{"formula": "hexagonal In2SeS", "sg": "P6_3mc", "case": "cadmium substituting for indium (next to 1 In and 3 Se), 1 in 16", "xc": "PBE+D3(BJ)", "lattice parameter a [Å]": 3.968, "cell parameter along the c axis [Å]": 16.17, "mean dopant–neighbour distance over the 4 closest atoms [Å]": 2.658, "ΔV/V (per-atom volumes) [%]": -0.392}
{"formula": "monoclinic TaReS4", "sg": "Pm", "xc": "PBE+D3(BJ)", "lattice parameter a [Å]": 5.507, "unit cell dimension b [Å]": 3.183, "cell parameter along the c axis [Å]": 6.305, "calculated density [g/cm^3]": 7.800, "mean nearest-neighbour distance [Å]": 2.401, "average distance d_avg from Re to the 6 nearest atoms [Å]": 2.396}
{"formula": "monoclinic In4AlPAs4", "sg": "Cm", "xc": "PBE", "lattice parameter a [Å]": 7.386, "unit cell dimension b [Å]": 4.297, "cell parameter along the c axis [Å]": 17.66, "calculated density [g/cm^3]": 4.886, "mean nearest-neighbour distance [Å]": 2.588, "average distance d_avg from Al to the 4 nearest atoms [Å]": 2.550}
{"formula": "trigonal Ge5Si3", "sg": "P3m1", "case": "gallium substituting for silicon (site 1 of 3), 16.7% Ga", "xc": "PBEsol", "lattice parameter a [Å]": 3.938, "cell parameter along the c axis [Å]": 13.11, "mean dopant–neighbour distance over the 4 closest atoms [Å]": 2.469, "ΔV/V (per-atom volumes) [%]": 1.039}